F diffusion along the Σ7 (321)[-111] symmetric tilt grain boundary in fcc Rh | DFT (r2SCAN) (remark: this method missed its lab check) | segregation energy from its most stable site in bulk Rh (negative if bound): -1.40 eV
Be diffusion along the Rh(111)/Ti-terminated TiN(111) coincidence interface, 16:13 surface unit cells, twist angle 13.9°, in-plane strain in TiN of -0.4% and -0.4% | DFT (PBEsol) (remark: the same calculation in r2SCAN missed its lab check; an idealized interface; metastable, as the host can rebuild around the defect) | segregation energy from its most stable site in bulk Rh (negative if bound): -0.09 eV